LiScTe2(11-20) slab in R3m, rhombohedral, 9.2-Å-thick slab
functional: HSE06
E_vac − E_CBM: 3.62 eV

Co3S4 in I41/amd, tetragonal, neutral N in an interstitial position (N_i), supercell size: 28 atoms
functional: GGA-PBE
electronic DOS in a window of about ±0.4 eV centered on the Fermi energy: 0.614 states/eV per atom